Computed values

formula  space group  case  theory  lowest ω_opt(Γ) (< 0 if imaginary) [cm-1]
GeSi2  Imm2  (001)-plane biaxial strain: +1.6%  DFT (LDA)  106.0